compound & symmetry & method & remark & magnetic moment [μB/atom] \\
\hline
monoclinic AgPtAuO2 & P2/m & r2SCAN & - & 0.0 \\
orthorhombic Pt4Au5P & Amm2 & r2SCAN & - & 0.0 \\
α-gallium germanium telluride & - & vdW-DF3-opt2 & - & 0.0 \\
trigonal Ti2V2C7S8 & P3 & r2SCAN & the magnetic order is undecided & 0.1 \\
VMoC2 & R-3m & r2SCAN & - & 0.0 \\
monoclinic arsenic monofluoride (AsF) & P21 & r²SCAN+rVV10 & - & 0.0 \\
cubic Cr3AlC & Pm-3m & r2SCAN & - & 1.4 \\
AlSi & P21/m & r2SCAN & - & 0.0 \\
orthorhombic Be4SnS4 & Imm2 & r²SCAN+rVV10 & - & 0.0 \\
monoclinic CaSn2 & C2/m & r²SCAN+rVV10 & - & 0.0 \\
orthorhombic cobalt(III) fluoride (CoF3) & Pnma & r²SCAN+U & - & 0.0 \\
orthorhombic Nb4WMo2Bi & Pmmm & r2SCAN & - & 0.0 \\
rhombohedral ordered In0.6Al0.4N & R3m & r2SCAN & - & 0.0 \\
hexagonal W3SiN6 & P-62m & r2SCAN & - & 0.0 \\
FeRu4AlB2 & P-6m2 & r2SCAN & - & 0.0 \\
cubic ScTi3Pd12 & Im-3m & r2SCAN & - & 0.0 \\
monoclinic Y2O2(O2) & C2/m & r²SCANh & - & 0.0 \\
GeRu2O7 & Pnma & r²SCAN+rVV10 & - & 0.0 \\
tetragonal SrTiC & P42/m & r2SCAN & - & 0.0 \\
monoclinic BaB3C2N & C2 & SCAN & - & 0.0 \\
hexagonal BiHg3SeS3Br & P63mc & r²SCAN+rVV10 & - & 0.0 \\
triclinic Mg2MoO5 & P-1 & r²SCAN+U & - & 0.0 \\
tetragonal Mg2O(SO4) & I41/amd & r²SCAN+U+rVV10 & - & 0.0 \\
monoclinic MgNb & C2/m & r2SCAN & - & 0.0 \\